{"formula": "Pd5Cu2Ga", "sg": "Pbam", "xc": "Meep, on r²SCAN", "extinction ratio of the wire-grid polarizer at 193 nm [dB]": 15.0, "optical transmittance of the wire grid at a wavelength of 193 nm [%]": 25}
{"formula": "KPb2F5", "sg": "P21/c", "xc": "r²SCAN", "ΔH_f [eV per atom]": -2.65}
{"formula": "NaCoGeO4", "sg": "P2/m", "xc": "r²SCAN", "ΔH_f [eV per atom]": -1.72}
{"formula": "NaAlAs4", "sg": "Pnma", "xc": "r²SCAN+rVV10", "magnetic moment [μB/atom]": 0.00}
{"formula": "K2NiF6", "sg": "P63mc", "xc": "r²SCAN", "mass per unit volume [g/cm^3]": 3.31, "energy relative to competing phases [meV/atom]": 5, "cohesive energy of the solid [eV per atom]": 3.76}
{"formula": "Hf2TiN2", "sg": "C2/m", "xc": "r²SCAN", "room-temperature resistivity [μΩ·cm]": 36.4}
{"formula": "monoclinic CoGeO3", "xc": "r²SCAN+U", "ΔH_f [eV per atom]": -1.67}
{"formula": "Na2BiSbSe4", "sg": "Cm", "xc": "r²SCAN", "B_0 [GPa]": 30}
{"formula": "Cs2Li3VO4", "sg": "Ibam", "xc": "r²SCAN+U", "V/N [Å³/atom]": 15.2}
{"formula": "Sn3Te2Se", "sg": "Pnma", "xc": "r²SCAN", "magnetic moment [μB/atom]": 0.00}
{"formula": "BiVO4", "sg": "R3m", "xc": "r²SCAN", "magnetic moment [μB/atom]": 0.00}
{"formula": "monoclinic WO3", "sg": "P21/c", "xc": "r²SCAN+U", "remark": "without LO-TO splitting", "highest-frequency Γ mode without LO–TO splitting [cm⁻¹]": 1075}